First-principles data

r2SCAN run on N at the Σ3 (111)[1-10] symmetric tilt grain boundary in fcc Rh, most stable site, one solute atom per 0.75 nm² finished: solute-to-nearest-Rh distance for the N solute = 2.00 Å, QTAIM charge of the N solute = -0.91 e, nitrogen solute atomic volume from Voronoi analysis = 8.0 Å3
HSE06-D3//r²SCAN+rVV10 run on C₂H₂ adsorbed on Cl-terminated Si(100)-(2×1) with one Cl per dimer atom, coverage 0.85 per nm², intact (remark: not checked against measurements; at best metastable, as a reacted form is lower in r2SCAN+rVV10) finished: adsorption energy, negative when adsorption is favourable = -0.16 eV
ωB97M-V//ωB97X-D3(BJ) run on unimolecular decomposition LiI⁻ → Li⁻ + I in vacuum (remark: not checked against measurements) finished: E_diss at 0 K = 3.60 eV
r²SCAN+rVV10 run on free-standing (100) slab of tetragonal (P42/nmc) ZrO₂ with 8 cation layers, indexed on a 3.6 × 3.6 × 5.2 Å cell, with 3 × (O added as a peroxide) on each face per 37 Å² cell (remark: not checked against measurements; it may have no barrier to the lower form; rough, as the bare film leaves this phase; only metastable) finished: peroxide formation energy per added O, referenced to the clean slab and O₂ (negative = exothermic) = 0.578 eV
PBEsol ΔSCF on r²SCAN+rVV10 geometries run on Mo(110) slab with a p(2×1) array of O adatoms in threefold-coordinated hollows (½ monolayer), C atom (bonded to 3 H and C) of intact adsorbed HexSH, coverage 0.89 per nm² (remark: its lab check passed, but had no case like this; at best metastable, as a reacted form is lower; the hole is probably overscreened in this small cell) finished: C 1s binding energy (referenced to the Fermi level, calibrated to one measured line) = 284.38 eV
r²SCAN-D4//ωB97X-D3(BJ) run on the gas-phase dissociative ionization e⁻ + ZrH4 → ZrH3 + H⁺ + 2 e⁻ (remark: not checked against measurements) finished: thermochemical reaction threshold ΔE(0 K) = 16.59 eV
CCSD(T)//ωB97X-D3(BJ) run on the gas-phase ion-pair formation e⁻ + AlCl2(SMe) → AlCl2⁺ + SMe⁻ + e⁻ (remark: not checked against measurements) finished: thermochemical reaction threshold ΔE(0 K) = 9.83 eV
r²SCAN on PBEsol geometries run on W (Im-3m), randomly placed P atoms on W sites, 12.0 per 100 lattice sites finished: DOS at E_F = 0.45 states/(eV atom)